Y₃AlSi₆N₈O₆ [Cm, #8], on the lattice of Y3ScSi6N8O6 by DFT (PBEsol) → calculated band gap 2.2 eV
Li₂TaNbO₆ [R-3, #148], +2.4% biaxial strain in the (0001) plane by PBE0@PBE → calculated band gap 5.3 eV
ordered Mg₀.₇₅Zn₀.₂₅O [Pm-3m, #221], +2.4% shear strain between [001] and [110] by HSE06@PBE → calculated band gap 4.0 eV
TaMo₃S₈ [Imm2, #44], -0.75% biaxial strain in the (010) plane by GFN1-xTB (tight binding) (remark: doubtful: it relaxed to a cell whose proportions differ from the given one's by over 8%) → calculated band gap 0.0 eV